| Compound | Space group | Theory | Bulk elastic modulus [GPa] |
|---|---|---|---|
| Al2Mo4W | #160 | PET-OMat-S (machine-learned potential) | 193 |